DFT results

With DD-PBE0 on HSE06 geometries, we obtain for a Li–Mn defect pair (Li_{Ga}–Mn_{Ga}) in GaN (charge +1, spin 1/2, about Cs symmetry, nucleus: Ga with 4 N at 1.93 to 2.02 Å, 3.2 Å from the atom with the most spin, mean of 2 alike) (remark: the ground state is unsure; may not be the lowest state of this charge; may be spin-contaminated; the isotropic part lacks core polarization) an A_iso(⁶⁹Ga) of 51.0 MHz and a b(⁶⁹Ga) (axial hf term, A∥ = a + 2b) of 4.18 MHz.